Zn4OS3 (P-43m), temperature: 300, carriers: holes, doping: 19 by r²SCAN => polar phonon's effective energy 47 meV, longitudinal modulus, as AMSET was given it 140 GPa